Simulation summary

With LDA, we obtain for 1T-TiSe2 [P-3m1] (at 2 GPa) (remark: doubtful: it includes the strain energy of another functional's geometry) an enthalpy relative to the P42/nmc phase of -349.0 meV/atom.